| Compound | Space group | experimental value | Method | Remark | Formation energy [eV per atom] |
|---|---|---|---|---|---|
| Sn2Pb | P2, monoclinic | - | PBE+D3 | - | 0.07 |
| TiVO4 | P21/c | - | vdW-DF-C09 | doubtful: it includes the strain energy of another functional's geometry | -3.00 |
| low quartz (silicon(IV) oxide) | - | formation enthalpy -910.9 kJ/mol (low quartz (α-quartz), 298 K) | PBEsol | - | -2.88 |
| VErBa2O6 | Fm-3m, cubic | - | PBE+U | - | -3.23 |